Compound & Symmetry & Method & Remark & Energy of mixing from PtSSe and ZrSSe in the P3m1 structure [meV/atom] \\
\hline
ZrPtS2Se2 & Pm, no. 6 & optB88-vdW & doubtful: the cell and its end members may not have kept one structure & 60.76 \\